gaseous MeCpH⁺, doublet, cation of: 1-methylcyclopentadiene
functional: ωB97X-D3(BJ)
Hirshfeld spin population on the C atom not bonded to H: 0.29
lowest Hirshfeld group spin population ρs(CH): 0.06
highest spin population of a single CH unit from Hirshfeld analysis: 0.39
Hirshfeld spin population on the CH2 group: 0.04

gaseous NtBu⁻, doublet, anion of: tert-butylnitrene
functional: ωB97X-D3(BJ)
Hirshfeld spin population on the C atom not bonded to H: 0.06
spin population (Hirshfeld) of the nitrogen atom: 0.83